Calculated properties

| crystal | symmetry | functional | remark | E$_{form}$ [eV/atom] |
|---|---|---|---|---|
| Hf3 Ni1 | #63 | r2SCAN+rVV10 | doubtful: it includes the strain energy of another functional's geometry | -0.23 |
| Co8 Ge3 Mn4 Si1 | #166 | PBEsol | - | -0.32 |
| CuAgSc2S3Te | Cm | MACE-MPA-0+D3(BJ) (machine-learned potential) | - | -1.00 |
| Ag4 Au1 Bi2 Cu1 Te8 | #119 | PET-OMat-S (machine-learned potential) | - | -0.01 |
| Cu1 Ga2 Ni1 Pd4 | #123 | r²SCAN | - | -0.44 |
| As2 Co1 Mo1 | #194 | MACE-MPA-0 (machine-learned potential) | - | -0.27 |
| La2 Nb2 O9 Sr1 | #139 | LAK | doubtful: it includes the strain energy of another functional's geometry | -3.45 |
| Ir1 La1 Pb2 | #63 | r2SCAN+rVV10+SOC | doubtful: it includes the strain energy of another functional's geometry | -0.41 |
| Co2 Fe3 Ni6 Pt1 | #6 | SCAN | doubtful: it includes the strain energy of another functional's geometry | -0.13 |
| Ru8 Ti1 | #139 | PET-MAD-S 1.6 (machine-learned potential) | - | -0.02 |
| Cd1 Pb4 Se5 | #139 | AM05 | - | -0.50 |
| Cd1 Hg2 Mg1 Te4 | #25 | r²SCAN | - | -0.49 |